RbKTe (No. 129) | r2SCAN+rVV10 | net spin moment: 0.00 μB per atom